| formula | space group | system | method | result |
|---|---|---|---|---|
| Sc2Hf3N4 | P-3m1, No. 164 | substitutional lead on the hafnium site (3-fold site), 1 out of 12 | DFT-r2SCAN | density of states within about 0.4 eV of the Fermi level 0.266 states/eV per atom |
| SiBi3S6 | Cmc21, No. 36 | substitutional antimony on the silicon site, 1 out of 4 | rVV10 | density of states within about 0.4 eV of the Fermi level 0.133 states/eV per atom |
| Al4Co | C2/m, No. 12 | - | r2SCAN-L | density of states within about 0.4 eV of the Fermi level 0.336 states/eV per atom |
| Cs3OsO4 | I4/mmm | neutral Cs vacancy (4-fold site), 32-atom cell | DFT-r2SCAN | density of states within about 0.4 eV of the Fermi level 0.265 states/eV per atom; spin polarisation near the Fermi level 50.40 %; net spin moment of the cell 2.995 μB; largest spin moment on one atom 0.402 μB |
| HfTi2Ga2 | P4/mbm, No. 127 | - | r2SCAN+SOC | density of states within about 0.4 eV of the Fermi level 0.920 states/eV per atom |
| anti-ThCr2Si2-type La2BiO2 | - | substitutional cadmium on the bismuth site, 1 out of 5 | DFT-r2SCAN | density of states within about 0.4 eV of the Fermi level 0.211 states/eV per atom |
| Ce3AlN | Pm-3m, No. 221 | substitutional lead on the aluminum site, 1 out of 7 | DFT-PBEsol | density of states within about 0.4 eV of the Fermi level 2.716 states/eV per atom; spin polarisation near the Fermi level 35.09 %; net spin moment of the cell 13.03 μB; largest spin moment on one atom 0.481 μB |
| MoAlCu4 | C2, No. 5 | - | DFT-HSE06 | density of states within about 0.4 eV of the Fermi level 0.329 states/eV per atom; spin polarisation near the Fermi level -26.64 %; largest spin moment on one atom 0.757 μB |
| TaW2MoP4 | P3m1, No. 156 | substitutional boron on the phosphorus site (next to 3 Mo and 3 W), 1 out of 16 | DFT-r2SCAN | density of states within about 0.4 eV of the Fermi level 0.387 states/eV per atom |
| MgY2Al | P4/mmm, No. 123 | neutral vacant aluminum site, calculated in a cell of 32 atoms | DFT-r2SCAN | density of states within about 0.4 eV of the Fermi level 0.752 states/eV per atom |
| Y6Bi3TeSe2 | C2/m | - | BEEF-vdW | density of states within about 0.4 eV of the Fermi level 0.446 states/eV per atom |
| YCu3Al2 | Cmmm, No. 65 | neutral yttrium on the copper site (12-fold site), calculated in a cell of 36 atoms | DFT-HSE06 | density of states within about 0.4 eV of the Fermi level 0.314 states/eV per atom |
| Ti3AlC2 | P63/mmc, No. 194 | substitutional lead on the titanium site (6-fold site), 1 out of 24 | HSE03 | density of states within about 0.4 eV of the Fermi level 0.238 states/eV per atom |
| Ba3Zn3Ga | P-1, No. 2 | substitutional potassium on the barium site (7-fold site), 1 out of 12 | DFT-PBEsol | density of states within about 0.4 eV of the Fermi level 0.799 states/eV per atom |
| RhCu | I41/amd, No. 141 | neutral rhodium on the copper site, calculated in a cell of 32 atoms | rev-vdW-DF2 | density of states within about 0.4 eV of the Fermi level 1.171 states/eV per atom |
| Bi2Te3-type In2Te3 | - | substitutional magnesium on the indium site, 1 out of 14 | HISS | density of states within about 0.4 eV of the Fermi level 0.212 states/eV per atom |